Compound	Case	Theory	Remark	Energy to release F into an interstitial site 8.9 Å into GaAs, Fermi level mid-gap in GaAs [eV]	F trapping energy relative to the F interstitial 8.9 Å into GaAs (positive = bound), EF = EC of GaAs [eV]
arsenic vacancy with F added, close to the interface between Al₂O₃ and As-terminated GaAs(001)	at a depth of 0.7 Å in GaAs, measured from interface 1 between its upper As-terminated (001) face and Al₂O₃	HSE06	one site in one model; includes a wider rearrangement of the stack; the defect moves or rebonds away from this site; its depth differs with its charge; not checked against measurements	3.53	2.28